hexagonal PtSn, at 2 GPa by PET-OMAD-S (machine-learned potential) => shear modulus (Hill average) 47.23 GPa, Young's modulus (Hill average) 127.8 GPa, elastic constant C11 183.6 GPa, elastic constant C12 130.6 GPa, elastic constant C13 98.35 GPa, elastic constant C33 292.3 GPa
YCdGe [P6$_{3}$/mmc] by PBEsol => lowest optical phonon at the zone centre (negative if imaginary) 33.49 cm⁻¹
HfNbGe$_{2}$ [P4/mmm] by PBEsol => resistivity times mean free path, ρλ (mean over directions) 12.88 10⁻¹⁶ Ω m², resistivity times mean free path, ρλ (in the basal plane) 14.07 10⁻¹⁶ Ω m², resistivity times mean free path, ρλ (along c) 11.03 10⁻¹⁶ Ω m², Poisson's ratio (Hill average) 0.326, longitudinal speed of sound in a polycrystal 4.740 km/s, transverse speed of sound in a polycrystal 2.407 km/s
perovskite cesium calcium fluoride, at 6 GPa by WC => calculated smallest direct gap 7.659 eV